[rev-vdW-DF2] decomposition of adsorbed CH₃C(C)C(C)(CH₃)O to adsorbed CH₃C(C)C(CH₃)O and adsorbed atomic carbon on the Ru(0001) surface: C–C separation in the transition state of the bond undergoing scission = 2.07 angstrom, magnitude of the TS imaginary frequency with the slab atoms held fixed = 447 1/cm, net QTAIM charge on the adsorbate in the transition state = -1.29 e, zero-point vibrational energy correction to the forward reaction barrier = -0.06 eV